## 4H-carborundum, substitutional vanadium impurity at the Si site paired with a C vacancy, 4H polytype, charge +2, spin 1/2, on the hexagonal site of C and the quasi-cubic site of Si, about Cs symmetry, nucleus: C with 4 Si at 1.86 to 1.97 Å, 2.85 Å from the atom with the most spin
DFT-HSE06 results
smallest-magnitude principal value of the ¹³C hyperfine tensor: 5.92 MHz
intermediate-magnitude principal value of the ¹³C hyperfine tensor: 7.11 MHz
principal ¹³C hyperfine coupling constant of largest magnitude: 14.3 MHz
part of the ¹³C hyperfine constant a_iso due to core-electron spin polarization: -1.77 MHz

## 8-formula-unit BaTiO3 perovskite supercell with 6 Ca substituted for Ba and 6 Hf for Ti, one quasi-random cell, stress-free, space group Cc, pseudocubic axes a ≤ b ≤ c
r²SCAN+rVV10 results
remark: not checked against measurements
unit cell parameter a: 3.990 Å
length of lattice vector b: 3.990 Å
lattice constant c: 4.012 Å
formula unit volume Vfu: 63.87 Å3

## a Ga vacancy near the interface of pseudomorphic Al0.25Ga0.75N on GaN(0001), 3.5 Å into the Al0.25Ga0.75N from interface 2, the N face, (000-1), of GaN against Al0.25Ga0.75N, at a site bonded to 4 N
HISS results
remark: one site in one model; a broken-symmetry spin state; the same calculation in HSE06 missed its lab check
effective correlation energy U for defect charge q = 0: 0.26 eV

## 2H-moly disulfide, F_S-N_S pair, 2H polytype, at the measured lattice, charge 0, C3v symmetry
DFT-PBEsol results
⟨d(N–Mo)⟩ over 3 Mo neighbors of the defect N: 1.971 Å
⟨d(F–Mo)⟩ over 3 Mo neighbors of the defect F: 2.270 Å

## a-In–Ga–Zn–O with cation ratio In:Ga:Zn = 2:1:1, O atom (bonded to 1 In, 2 Ga and 1 Zn; 3.13 Å from the defect) at interstitial H (charge -1; as H on metal; nearest metals In at 1.8 Å, Ga at 1.9 Å, Ga at 2.7 Å, Ga at 3.2 Å and In at 3.2 Å)
LAK on r²SCAN geometries results
remark: such values missed their lab check; a learned potential made the glass; the structure isn't a minimum in HSE06; usually not the lowest form at this charge; includes a lasting rearrangement of the glass
C_Q(¹⁷O): -2.09 MHz

## a regular Si-Si bond with added S near the interface of Si4O5N2 on Si(001), 0.1 Å into the amorphous Si4O5N2 from interface 2
HISS results
remark: one site in one model; one charge is only metastable; the passivant doesn't stay bonded at the defect; includes a wider rearrangement of the stack; the same calculation in HSE06 missed its lab check
(0/-1) charge transition level above the Si VBM: 2.58 eV
(0/-2) charge transition level above the Si VBM: 1.97 eV

## the aqueous cleavage of the Ge-Si bond of GeH2(OH)-SiH3 (a cluster model of SiGe) by OH⁻ with N(CH3)4⁺, 3 further explicit waters, etchant at 1 mol/L, its parts already together, associative path
r²SCAN-D4/SMD//B3LYP-D4 results
remark: this method missed its lab check
free energy of the product complex with respect to the isolated reactants at 25 °C: -8.1 kJ/mol

## B-O bond of B(OH)F-OSi(OH)3 (model cluster of borosilicate glass) cleaved in water by two HF units, 3 further explicit waters, etchant at 1 mol/L, its parts already together, an alternative to the lowest path found, associative path
r²SCAN-D4/SMD//B3LYP-D4 results
remark: this method missed its lab check
ΔG‡ at 25 °C (maximum rise in G from the reactants or any prior minimum): 46.0 kJ/mol

## reaction W(C6H6)* + O* → W(cyclo[CCHCHCHCHCH])* + OH* on W(110)
harmonic transition-state theory on optB88-vdW//rev-vdW-DF2 results
remark: the same calculation in rev-vdW-DF2 missed its lab check on barriers; an adsorbate's ring lies on the surface, and has nearly left its metal; the barrier may be far too high, as the path may not begin at the reactant's lowest pose
log10 of the forward rate constant in s⁻¹ at 200 °C, per site at unit coverages: -6.1
log10 of the forward rate constant in s⁻¹ at 300 °C, per site at unit coverages: -2.7
log10 of the forward rate constant in s⁻¹ at 400 °C, per site at unit coverages: -0.2
log10 of the reverse rate coefficient in s⁻¹ per surface site at 300 °C, for unit coverages of the reacting species: 3.8

## overall reaction Ti(N(CH3)2)4(g) + 2 SiHCl3(g) → TiSi2(s) + 4 HCN(g) + 4 CH4(g) + 6 HCl(g)
CCSD(T) with measured sublimation enthalpies and rev-vdW-DF2's formation energy of the solid results
ΔHr at 298 K: 7.50 eV

## a-In–Ga–Zn–O with cation ratio In:Ga:Zn = 2:1:3, Zn atom (neighbours O at 1.89, 1.94, 1.97 and 2.05 Å; nearest metal Zn at 2.73 Å; 2.72 Å from the defect) at interstitial H (charge +1; as a hydroxyl; nearest metals Ga at 2.4 Å, In at 2.5 Å, Zn at 2.6 Å, Zn at 2.7 Å and In at 3.2 Å)
LAK ΔSCF on r²SCAN geometries results
remark: not checked against measurements; a learned potential made the glass; includes a lasting rearrangement of the glass; without the cell's charged background, about 0.2 eV higher per unit of positive charge
core-electron binding energy shift ΔCEBE of Zn 2p from the Zn mean in the defect-free film: 0.13 eV

## Ti_i in amorphous Al3O3N, mean over cells' lowest sites
r²SCAN+rVV10 on r²SCAN geometries results
remark: not checked against measurements; a learned potential made the glass; charge or spin leaves the guest in some cells
transition level ε(2+/1+) measured from the VBM: 2.59 eV
transition level ε(1+/0) measured from the VBM: 3.05 eV